r²SCAN run on amorphous tungsten-copper-aluminum (59 at.% W, 29 at.% Cu and 12 at.% Al) (remark: a learned potential made the glass; some cells are partly ordered) finished: vibrational specific heat (harmonic, T = 100 K) = 0.124 J/g·K, vibrational specific heat (harmonic, T = 150 K) = 0.154 J/g·K, vibrational specific heat (harmonic, T = 200 K) = 0.168 J/g·K, vibrational specific heat (harmonic, T = 250 K) = 0.176 J/g·K, vibrational specific heat (harmonic, T = 300 K) = 0.180 J/g·K, vibrational specific heat (harmonic, T = 400 K) = 0.185 J/g·K
r2SCAN+rVV10 run on 83TiO2·17ZrO2 glass (remark: a learned potential made the glass) finished: vibrational specific heat (harmonic, T = 500 K) = 0.755 J/g·K, vibrational specific heat (harmonic, T = 600 K) = 0.784 J/g·K
r2SCAN+rVV10 run on amorphous Ge40S34Se26 (remark: a learned potential made the glass) finished: vibrational specific heat (harmonic, T = 100 K) = 0.247 J/g·K, vibrational specific heat (harmonic, T = 150 K) = 0.310 J/g·K, vibrational specific heat (harmonic, T = 200 K) = 0.345 J/g·K, vibrational specific heat (harmonic, T = 250 K) = 0.366 J/g·K, vibrational specific heat (harmonic, T = 300 K) = 0.379 J/g·K, vibrational specific heat (harmonic, T = 400 K) = 0.393 J/g·K
r2SCAN+rVV10 run on non-crystalline Si30.9Al9.7O25.5N33.9 (remark: a learned potential made the glass) finished: vibrational specific heat (harmonic, T = 500 K) = 0.971 J/g·K, vibrational specific heat (harmonic, T = 600 K) = 1.04 J/g·K
r2SCAN+rVV10 run on non-crystalline Si25.9Zn11.1O63 (remark: a learned potential made the glass) finished: vibrational specific heat (harmonic, T = 100 K) = 0.262 J/g·K, vibrational specific heat (harmonic, T = 150 K) = 0.387 J/g·K, vibrational specific heat (harmonic, T = 200 K) = 0.489 J/g·K, vibrational specific heat (harmonic, T = 250 K) = 0.574 J/g·K, vibrational specific heat (harmonic, T = 300 K) = 0.644 J/g·K, vibrational specific heat (harmonic, T = 400 K) = 0.749 J/g·K
r2SCAN+rVV10 run on non-crystalline SiB7.273N0.818 (ρ = 1.850 g/cm³) (remark: a learned potential made the glass) finished: vibrational specific heat (harmonic, T = 100 K) = 0.234 J/g·K, vibrational specific heat (harmonic, T = 150 K) = 0.461 J/g·K, vibrational specific heat (harmonic, T = 200 K) = 0.686 J/g·K, vibrational specific heat (harmonic, T = 250 K) = 0.886 J/g·K, vibrational specific heat (harmonic, T = 300 K) = 1.05 J/g·K, vibrational specific heat (harmonic, T = 400 K) = 1.31 J/g·K
r2SCAN+rVV10 run on amorphous Zr55Hf21Ba17Sc7 oxide (remark: a learned potential made the glass) finished: vibrational specific heat (harmonic, T = 100 K) = 0.162 J/g·K, vibrational specific heat (harmonic, T = 150 K) = 0.242 J/g·K, vibrational specific heat (harmonic, T = 200 K) = 0.303 J/g·K, vibrational specific heat (harmonic, T = 250 K) = 0.347 J/g·K, vibrational specific heat (harmonic, T = 300 K) = 0.378 J/g·K, vibrational specific heat (harmonic, T = 400 K) = 0.418 J/g·K
r2SCAN+rVV10 run on non-crystalline Zn11.3Ga10.9In9.3Sn8.9O59.5 (remark: a learned potential made the glass) finished: vibrational specific heat (harmonic, T = 100 K) = 0.187 J/g·K, vibrational specific heat (harmonic, T = 150 K) = 0.272 J/g·K, vibrational specific heat (harmonic, T = 200 K) = 0.337 J/g·K, vibrational specific heat (harmonic, T = 250 K) = 0.385 J/g·K, vibrational specific heat (harmonic, T = 300 K) = 0.420 J/g·K, vibrational specific heat (harmonic, T = 400 K) = 0.465 J/g·K
r2SCAN+rVV10 run on amorphous Sn68In21Al11 oxide (remark: a learned potential made the glass) finished: vibrational specific heat (harmonic, T = 500 K) = 0.458 J/g·K, vibrational specific heat (harmonic, T = 600 K) = 0.474 J/g·K
r2SCAN+rVV10 run on non-crystalline antimony-selenium-sulfur (28 at.% Sb, 52 at.% Se and 20 at.% S) (remark: a learned potential made the glass) finished: vibrational specific heat (harmonic, T = 100 K) = 0.219 J/g·K, vibrational specific heat (harmonic, T = 150 K) = 0.257 J/g·K, vibrational specific heat (harmonic, T = 200 K) = 0.275 J/g·K, vibrational specific heat (harmonic, T = 250 K) = 0.285 J/g·K, vibrational specific heat (harmonic, T = 300 K) = 0.291 J/g·K, vibrational specific heat (harmonic, T = 400 K) = 0.297 J/g·K
r2SCAN+rVV10 run on non-crystalline arsenic-tellurium-sulfur (5 at.% As, 45 at.% Te and 50 at.% S) (remark: a learned potential made the glass) finished: vibrational specific heat (harmonic, T = 500 K) = 0.315 J/g·K, vibrational specific heat (harmonic, T = 600 K) = 0.317 J/g·K
r2SCAN+rVV10 run on 43.1MgO·19.8Al2O3·37.1SiO2 glass (remark: a learned potential made the glass) finished: vibrational specific heat (harmonic, T = 500 K) = 1.02 J/g·K, vibrational specific heat (harmonic, T = 600 K) = 1.08 J/g·K
r2SCAN+rVV10 run on non-crystalline In31.2Zn11O57.8 (remark: a learned potential made the glass) finished: vibrational specific heat (harmonic, T = 500 K) = 0.437 J/g·K, vibrational specific heat (harmonic, T = 600 K) = 0.449 J/g·K
r2SCAN+rVV10 run on amorphous As46Ge20Se34 (remark: a learned potential made the glass) finished: vibrational specific heat (harmonic, T = 100 K) = 0.219 J/g·K, vibrational specific heat (harmonic, T = 150 K) = 0.267 J/g·K, vibrational specific heat (harmonic, T = 200 K) = 0.291 J/g·K, vibrational specific heat (harmonic, T = 250 K) = 0.303 J/g·K, vibrational specific heat (harmonic, T = 300 K) = 0.311 J/g·K, vibrational specific heat (harmonic, T = 400 K) = 0.318 J/g·K
r²SCAN run on amorphous iron-nickel-silicon-boron (57 at.% Fe, 14 at.% Ni, 7 at.% Si and 22 at.% B) (remark: a learned potential made the glass) finished: vibrational specific heat (harmonic, T = 500 K) = 0.526 J/g·K, vibrational specific heat (harmonic, T = 600 K) = 0.536 J/g·K
r2SCAN+rVV10 run on non-crystalline Si35.5Mg5.3O24.9N34.3 (remark: a learned potential made the glass) finished: vibrational specific heat (harmonic, T = 500 K) = 0.973 J/g·K, vibrational specific heat (harmonic, T = 600 K) = 1.04 J/g·K